Simulation summary

Task: estimate the HSE06 result for N_As (site 3 of 6) in As2BGa (P3m1, No. 156) (site fraction 1/24).
Answer: calculated E_LUMO − E_HOMO 0.555 eV

Task: estimate the HSEsol result for MgO10P2V2 (C2/m, No. 12) (remark: doubtful).
Answer: calculated widest gap in the density of states around EF 3.551 eV

Q: What does HSE06 give for a (010) film of MgZrNi2 (about 10 Å thick (on the ordered crystal's own axes), with Zn for the outermost Mg)?
A: The DOS near EF (about ±0.2 eV) is 0.564 states/eV per atom.

Q: What does r²SCAN give for Ca_i^× in Br4CaSn (C2/m, No. 12) (36-atom supercell, referenced to the pure elements) (remark: doubtful: it includes the strain energy of another functional's geometry)?
A: The E_form is -1.9 eV.

Q: What does r²SCAN give for the (100) surface of CdSn2Te3 (I4/mmm) (6.6 Å film)?
A: The DOS near EF (about ±0.2 eV) is 0.362 states/eV per atom.

Task: estimate the PBEsol result for Ga_Al^× in ordered ScGa2.5Al0.5 (Pbam, No. 55) (periodic cell with 32 atoms).
Answer: DOS near EF (about ±0.4 eV) 0.368 states/eV per atom

Task: estimate the r²SCAN result for Au5Ba2Ga (I4mm, No. 107).
Answer: V/N 27 A^3/atom

Q: What does HSE12 give for Al_Pt (11-fold site) in Pt2Si (P31m, No. 157) (site fraction 1/18)?
A: The DOS near EF (about ±0.4 eV) is 0.133 states/eV per atom.